Computed values

ordered Mg<sub>0.5</sub>Zn<sub>0.5</sub>O [Pmc2<sub>1</sub>, #26], substitutional gold on the zinc site (Au<sub>Zn</sub>), ordered alloy | DD-RSH-CAM (remark: spin-orbit coupling matters here, and is left out; less sure for a partly filled d or f shell; a charge may not be stable; the host's gap may be too wide; this method missed its lab check) | transition level ε(3+/2+) measured from the VBM 0.05 eV | transition level ε(3+/2+) measured down from the CBM 5.68 eV
HCl-induced splitting of VO(OH)<sub>2</sub>-OVO(OH)<sub>2</sub> (V<sub>2</sub>O<sub>5</sub> model cluster) at its V–O bond under aqueous conditions, 3 extra explicit H2O, [preassociated etchant] = 1 M, via initial coordination of the entering group to the metal | ωB97M-V/SMD//B3LYP-D4 (remark: this method missed its lab check; includes the metal's uptake of water; the metal may hold too few waters; forms with a further bridge, which can be much lower, were left out) | electronic energy of TS1 (V–Cl bond formation) relative to the isolated reactants -22.8 kJ mol⁻¹ | electronic energy of the first intermediate (bond intact, new non-water ligand on the metal) relative to the separated reactants -65.4 kJ mol⁻¹ | TS2 electronic energy (H transfer, vs. free reactants) -32.1 kJ mol⁻¹ | relative electronic energy of intermediate 2 with the bond uncleaved and a new ligand other than water at the metal center (separated reactants = 0) -48.5 kJ mol⁻¹ | electronic energy of the third saddle point (V-O breaking) relative to the separated-reactant limit -20.2 kJ mol⁻¹